Computed values

delafossite AgFeO2 [R-3m] was studied in r2SCAN+U+rVV10, where its largest atomic moment equals 4.00 μB, its magnetisation equals 0.00 T and its lead of parallel spins over the best other order equals -12 meV per magnetic atom.
Within r2SCAN, AlTi5Zn2 [P4/mmm, #123] is found to have a formation energy of -0.25 eV/atom.
the (11-20) Be3Pd2Rh surface [P-3m1, #164] was studied in r2SCAN, where its surface energy equals 2.20 J/m2.
Within PBEsol, Cr2C (dichromium carbide) [P-31m, #162] is found to have a volume of 9.6 Å³/atom.
Within perturbation theory (r2SCAN), chalcopyrite zinc silicon phosphide [I-42d, #122] is found to have an electronic permittivity, as AMSET was given it of 9.5.
Within r2SCAN+rVV10, Gd5S7 [C2/m] (remark: the magnetic order is undecided) is found to have a net magnetic moment of 0.00 μB/atom.
the (10-12) AlSi2Tb surface [P-3m1, #164] was studied in r2SCAN, where its work function equals 3.70 eV.
Fe2Na3O6Tl [C2/m, #12] was studied in r2SCAN+U, where its formation energy equals -1.59 eV/atom.